First-principles data

gaseous AsBr3⁻, doublet, anion of: arsenic tribromide
functional: ωB97X-D3(BJ)
shortest central atom–ligand distance d(As–Br): 2.338 Å
maximum As–Br distance (central atom to ligand): 2.605 Å
smallest angle subtended at arsenic by two bonded bromine atoms: 93 °
widest Br–As–Br angle: 174 °